Calculated properties

| Compound | Space group | System | Functional | Remark | Result |
|---|---|---|---|---|---|
| CuCoNiO₄ | No. 74 | N_{O} (next to 1 Co, 1 Cu and 2 Ni), 1 in 16 | DFT-r2SCAN | - | calculated gap between filled and empty levels 0.000 eV |
| Ba₄C₄BrCl | No. 5 | - | MACE-MPA-0 (machine-learned potential) | - | transverse speed of sound in a polycrystal 1.799 km/s; elastic Debye temperature 199.2 K |
| (010)-oriented BaPd₂SnSb surface | No. 11 | 4.7 Å film | DFT-PBEsol | - | work function 3.65 eV |
| Ba3Cu2O5 | - | (010) film, about 8 Å thick (on the ordered crystal's own axes), with Ca for the outermost Ba | DFT-HSE06 | - | ionization potential 4.09 eV |
| LiZn₂AlO₄ | No. 121 | - | r2SCANh | - | calculated widest gap near the Fermi level 4.019 eV; calculated gap between filled and empty levels 4.019 eV |
| Sr₃Hg₂SnGe | No. 15 | - | DFT-PBEsol | - | mean distance from Sn to its 2 nearest neighbours 2.878 Å; mean distance from Ge to its 2 nearest neighbours 2.720 Å |
| Nb₅Al | No. 12 | Sn_{Al}, 1 in 4 | DFT-PBEsol | - | substitution energy -0.08 eV |
| SrAuBiSe3 | P21/m | (110) surface, 10.8 Å film | HISS | - | calculated band gap 1.18 eV |
| LaAu₄AgGa₂ | No. 166 | - | DFT-PBEsol | - | lowest optical phonon at the zone centre (negative if imaginary) 49.17 cm⁻¹ |
| (110)-oriented Co₂ZnSi surface | No. 123 | 3.8 Å film | r2SCAN+rVV10 | - | work function 4.88 eV |
| Cs3RbBi4H4 | P1 | - | MS-PBEl | doubtful: it includes the strain energy of another functional's geometry | formation energy -0.11 eV per atom |
| RuIrNi₂Al₄ | No. 166 | Cu_{Ir}, 1 in 4 | DFT-PBEsol | - | density of states within about 0.4 eV of the Fermi level 0.446 states/eV per atom |
| wolframite InTaO4 | P2/c | - | BLYP | - | calculated widest gap near the Fermi level 3.731 eV; calculated gap between filled and empty levels 3.731 eV |
| (11-20)-oriented BaLa₂Co surface | No. 164 | 6.1 Å film | DFT-r2SCAN | - | work function 2.44 eV |
| Ba₈AgAs₅ | No. 82 | Ge_{As} (site 1 of 2), 20% Ge | DFT (LDA) | doubtful: differences from other cells or methods may come from unequal k-meshes, smearings or other settings | largest spin moment on one atom 0.307 μB |
| (101)-oriented MoPt₅Cu₄ surface | No. 123 | 10.9 Å film | MACE-MPA-0 (machine-learned potential) | - | surface energy 1.86 J/m² |
| BaSrPtSi | - | (11-20) film, about 11 Å thick (on the ordered crystal's own axes) | DFT-PBEsol | - | lattice constant a 7.420 Å; lattice constant b 8.798 Å; mean distance to the nearest neighbour 2.751 Å; height between the outermost atoms 9.211 Å |
| Mg3CdSe4 | P-43m | Cu substituting for Cd, 1 in 8 | BLYP | - | net spin moment of the cell 1 μB; largest spin moment on one atom 0.326 μB |
| RbMgRhCl₆ | No. 149 | - | DFT-PBEsol | - | shear modulus (Hill average) 9.00 GPa; Young's modulus (Hill average) 23.46 GPa; elastic constant C11 41.35 GPa; elastic constant C12 16.36 GPa; elastic constant C13 12.23 GPa |
| CsCl-type NiAl | - | Mo_{Al}, 1 in 16 | DFT-r2SCAN | - | density of states within about 0.4 eV of the Fermi level 0.518 states/eV per atom |
| BaW₂O₆ | No. 12 | Nb_{W}, 1 in 8 | r2SCAN+rVV10 | doubtful: it includes the strain energy of another functional's geometry | substitution energy -2.01 eV |
| (11-20)-oriented Ge₅Si₄C surface | No. 160 | 3.8 Å film | DFT-PBEsol | - | surface energy 0.72 J/m² |
| Sr₂BiNbO₆ | No. 146 | Oᵢ×, 30-atom cell, from the pure elements | MACE-MPA-0 (machine-learned potential) | - | formation energy 0.37 eV |
| InGa₃Al₂As₆ | No. 5 | Zn_{Ga} (site 1 of 2), 1 in 12 | DFT-r2SCAN | doubtful | substitution energy 0.77 eV |
| Ti₅GeSb₂ | No. 15 | Si_{Ge}, 1 in 4 | DFT-r2SCAN | - | density of states within about 0.4 eV of the Fermi level 0.795 states/eV per atom |
| Rh5Al | - | (101) film, about 11 Å thick ({331} on the underlying cubic axes) | HSEsol | - | calculated band gap 0.00 eV |
| (10-10)-oriented V₃Mo₃Si₂ surface | No. 155 | 9.7 Å film | HSE12s | doubtful: it includes the strain energy of another functional's geometry | surface energy 3.13 J/m² |
| SnSi₂Ge₃ | No. 4 | Sn_{Ge}× (next to 1 Si and 3 Sn), 24-atom cell | DFT-HSE06 | - | density of states within about 0.4 eV of the Fermi level 0.070 states/eV per atom |
| (110)-oriented BaPdTe surface | No. 109 | 11.4 Å film | DFT-r2SCAN | - | calculated smallest direct gap 0.659 eV |
| thortveitite-type In₂Si₂O₇ | - | - | r2SCAN+rVV10 | - | formation energy -2.59 eV per atom |
| Fe₂Pt₃Ni₃ | No. 22 | - | DFT-PBEsol | doubtful: it relaxed to a cell whose proportions differ from the given one's by over 8% | density of states within about 0.4 eV of the Fermi level 0.948 states/eV per atom; spin polarisation near the Fermi level -52.77 %; largest spin moment on one atom 3.088 μB |
| (010)-oriented TaWMo₂ surface | No. 44 | 9.0 Å film | vdW-DF-cx | - | density of states within about 0.2 eV of the Fermi level 0.697 states/eV per atom |